Computed values

crystal	case	method	remark	result
bare CoSi2(111) slab whose topmost trilayer is Si–Co–Si	Br atom (bonded to Si and Co of the surface; one of 2 alike) of reacted SiBr4 (split into Br2Si (on Co and Si) and 2 × Br (on Co and Si)), adsorbed at an areal density of 0.91/nm²	r2SCAN ΔSCF on r2SCAN+rVV10 geometries	not checked against measurements; other products may be lower	core-level Br 3d5/2 binding-energy shift (relative to Br bonded to Si in gaseous SiBr4, after adding the adsorbate-free surface's work function) -2.34 eV; initial-state part of the Br 3d5/2 shift (relative to Br bonded to Si in gaseous SiBr4, after adding the adsorbate-free surface's work function) 0.52 eV; final-state (screening) part of the Br 3d5/2 shift (relative to Br bonded to Si in gaseous SiBr4, after adding the adsorbate-free surface's work function) -2.86 eV
bare Ge(100) p(2×2) surface with tilted dimers	Br atom (bonded to Ge of the surface; one of 2 alike) of reacted Br2 (split into 2 × Br (on Ge)), adsorbed at an areal density of 0.78/nm²	PBEsol ΔSCF on r2SCAN+rVV10 geometries	not checked against measurements; other products may be lower	core-level Br 3d5/2 binding-energy shift (relative to Br bonded to Br in gaseous Br2) -4.10 eV